Calculated properties

We ran r2SCAN meta-GGA on Ag substituting for Au (site 1 of 2) in Sr4Au3Bi (space group I4/mmm) (1 in 15) and found that its a-axis lattice constant is 5.542 Å, its cell length c is 15.49 Å, its average of the 8 shortest interatomic distances from the doping site is 3.457 Å and its ΔV/V (per-atom volumes) is 0.226 %.

When ZnIrNb (space group P-62m) is calculated with r2SCAN meta-GGA, the a-axis lattice constant is 7.399 Å and the cell length c is 2.891 Å.

We ran r2SCAN meta-GGA on P incorporated on the O sublattice (next to 3 Zr) in ZrPbO3 (space group P2_1/c) (1 in 24) and found that its a-axis lattice constant is 6.961 Å, its lattice parameter b is 5.654 Å, its cell length c is 7.907 Å, its average of the 3 shortest interatomic distances from the doping site is 2.658 Å and its ΔV/V (per-atom volumes) is 2.771 %.

We ran r2SCAN meta-GGA on Pb substituting for Sn in U2Ru2Sn (space group P4/mbm) (1 in 6) and found that its a-axis lattice constant is 7.547 Å, its cell length c is 3.460 Å, its average of the 4 shortest interatomic distances from the doping site is 2.972 Å and its ΔV/V (per-atom volumes) is 0.352 %.

When Y8As4PSe3 (space group R-3m) is calculated with r2SCAN meta-GGA, the a-axis lattice constant is 8.179 Å and the cell length c is 20.02 Å.

We ran r2SCAN meta-GGA on Bi substituting for Sn in Rb2Sn2O3 (space group R-3m) (12.5% Bi) and found that its a-axis lattice constant is 6.125 Å, its cell length c is 15.03 Å, its average of the 3 shortest interatomic distances from the doping site is 2.142 Å and its ΔV/V (per-atom volumes) is -0.256 %.

We ran r2SCAN meta-GGA on In7As5Sb2 (space group Immm) and found that its a-axis lattice constant is 4.069 Å, its lattice parameter b is 5.812 Å and its cell length c is 28.97 Å.

We ran r²SCAN+D3(BJ) on Nb incorporated on the Si sublattice in CdI2-type SiS2 (1 in 9) and found that its a-axis lattice constant is 3.315 Å, its cell length c is 5.847 Å, its average of the 6 shortest interatomic distances from the doping site is 2.451 Å and its ΔV/V (per-atom volumes) is 2.451 %.